First-principles data

wolframite-type TaScO4 / phonons at Γ and the response to a field (r²SCAN) / relative permittivity ε_r (static, AMSET input): 22.4 / effective polar-optical-phonon (POP) energy: 83 meV
orthorhombic MgGeN2 / phonons at Γ and the response to a field (r²SCAN) / relative permittivity ε_r (static, AMSET input): 8.7 / effective polar-optical-phonon (POP) energy: 91 meV
ordered MgTe0.8S0.2 (I-4m2) / phonons at Γ and the response to a field (r²SCAN+rVV10) / relative permittivity ε_r (static, AMSET input): 7.3 / effective polar-optical-phonon (POP) energy: 39 meV
copper gallium aluminum sulfide (Cu2GaAlS4) (I-4) / phonons at Γ and the response to a field (r²SCAN+rVV10) / relative permittivity ε_r (static, AMSET input): 8.7 / effective polar-optical-phonon (POP) energy: 46 meV
cadmium beryllium selenide (CdBeSe2) (I-42d), temperature: 600, bands: hse06, carriers: electrons, doping: 19 / phonons at Γ and the response to a field (r²SCAN) / relative permittivity ε_r (static, AMSET input): 9.5 / effective polar-optical-phonon (POP) energy: 30 meV
CuPt-ordered Ga0.5Al0.5As / phonons at Γ and the response to a field (r²SCAN+rVV10) / relative permittivity ε_r (static, AMSET input): 11.7 / effective polar-optical-phonon (POP) energy: 41 meV
lutetium zinc gallium oxide (LuZnGaO4) (R3m) / phonons at Γ and the response to a field (r²SCAN) / relative permittivity ε_r (static, AMSET input): 12.8 / effective polar-optical-phonon (POP) energy: 66 meV
BeCu2SiTe4 (I-42m) / phonons at Γ and the response to a field (r²SCAN) / relative permittivity ε_r (static, AMSET input): 12.1 / effective polar-optical-phonon (POP) energy: 40 meV
Ag2In2Te3S (C2), temperature: 600, bands: hse06, carriers: electrons, doping: 19 / phonons at Γ and the response to a field (r²SCAN+rVV10) / relative permittivity ε_r (static, AMSET input): 11.9 / effective polar-optical-phonon (POP) energy: 20 meV
bismuth cadmium selenide (Bi4CdSe7) (P-3m1) / phonons at Γ and the response to a field (r²SCAN+rVV10) / relative permittivity ε_r (static, AMSET input): 49.4 / effective polar-optical-phonon (POP) energy: 20 meV
W2Bi3SbO12 (P1) / phonons at Γ and the response to a field (r²SCAN) / relative permittivity ε_r (static, AMSET input): 52.1 / effective polar-optical-phonon (POP) energy: 45 meV
Zn2Hg2TeSe3 (C2) / phonons at Γ and the response to a field (r²SCAN+rVV10) / relative permittivity ε_r (static, AMSET input): 16.3 / effective polar-optical-phonon (POP) energy: 15 meV